{"formula": "Mg₃Ni₄Sc (1 1 0) surface", "sg": "No. 123", "case": "10.9-Å-thick slab", "xc": "r2SCAN", "mean distance to the nearest neighbour [Å]": 2.574, "distance between the film's outermost nuclei [Å]": 9.095, "shortest distance between two atoms [Å]": 2.474}
{"formula": "Hf2AgCu", "sg": "P4mm", "case": "neutral B interstitial, 32-atom cell, from the pure elements", "xc": "r2SCAN+SOC", "remark": "doubtful: it includes the strain energy of another functional's geometry", "formation energy [eV]": 0.49}
{"formula": "Nb₁₄SnZn", "sg": "No. 123", "case": "v_{Nb}⁰ (site 3 of 5), 32-atom cell, μ_i = μ_i(pure element)", "xc": "HSE06", "remark": "doubtful: it includes the strain energy of another functional's geometry", "formation energy [eV]": 1.59}
{"formula": "Br₆CaPb₂", "case": "Pb_{Br}⁰ (next to 3 Pb) in a sheet, cell size N_atoms = 27", "xc": "HSE06", "calculated widest gap near the Fermi level [eV]": 1.597, "calculated gap between filled and empty levels [eV]": 1.270, "net spin moment of the cell [μB]": 1, "largest spin moment on one atom [μB]": 0.329}
{"formula": "Co₃Ru₃Ta₂", "sg": "No. 99", "case": "Pt_{Co} (next to 4 Co, 4 Ru and 4 Ta), 1 in every 12 substituted", "xc": "TM", "remark": "doubtful: it includes the strain energy of another functional's geometry", "substitution energy [eV]": -1.01}
{"formula": "PS₂Sc₄Si", "sg": "No. 119", "xc": "MACE-MPA-0 (machine-learned potential)", "shear modulus (Hill average) [GPa]": 62.93, "Young's modulus (Hill average) [GPa]": 152.3, "elastic constant C11 [GPa]": 220.4, "elastic constant C12 [GPa]": 23.95, "elastic constant C13 [GPa]": 22.88, "elastic constant C33 [GPa]": 208.5}
{"formula": "Pd₃Se₂", "sg": "No. 63", "case": "Cl_{Se} (8-fold site), 1 in every 12 substituted", "xc": "HISS", "density of states within about 0.4 eV of the Fermi level [states/eV per atom]": 0.409}
{"formula": "BaNi2Si", "sg": "P63/mmc", "xc": "OFR2", "density of states within about 0.2 eV of the Fermi level [states/eV per atom]": 0.743}
{"formula": "COTi₂", "case": "(110) film, roughly 8 angstroms thick", "xc": "PBEsol+DMFT", "largest lasting moment of a d shell in the paramagnet [μB]": 0.152, "largest instantaneous moment of a d shell [μB]": 1.546, "mass enhancement of the quasiparticles": 1.217}
{"formula": "Cd₄MgSe₅ (1 0 0) surface", "sg": "No. 82", "case": "9.6-Å-thick slab", "xc": "HSE06", "calculated band gap [eV]": 1.66}
{"formula": "AlI₄In", "sg": "No. 11", "case": "v_{I}⁰ (site 4 of 6), cell size N_atoms = 24", "xc": "HSE06", "calculated widest gap near the Fermi level [eV]": 1.705, "calculated gap between filled and empty levels [eV]": 1.705, "net spin moment of the cell [μB]": 1, "largest spin moment on one atom [μB]": 0.299}
{"formula": "Mo3Ir", "sg": "Pm-3n", "xc": "GAM", "density of states within about 0.4 eV of the Fermi level [states/eV per atom]": 1.118}
{"formula": "Sc2Sb2Se3Te3", "sg": "Cm", "case": "sheet, 1 layer", "xc": "HSEsol+SOC", "remark": "doubtful", "electron affinity [eV]": 4.22}
{"formula": "Al₅Co₂", "sg": "No. 194", "xc": "r2SCAN+rVV10", "density of states within about 0.4 eV of the Fermi level [states/eV per atom]": 0.254}
{"formula": "Zr4NiCu", "sg": "I422", "case": "Nb substituting for Zr, 1 in 16", "xc": "r2SCAN", "substitution energy [eV]": 0.38}
{"formula": "C₇Ta₄Ti₃", "sg": "No. 160", "case": "Ag_{Ti} (site 3 of 3), x_Ag = 16.7%", "xc": "r2SCAN", "remark": "doubtful: a label or description may not fit the structure that was computed", "mean distance from the doped site to its 6 nearest neighbours [Å]": 2.455}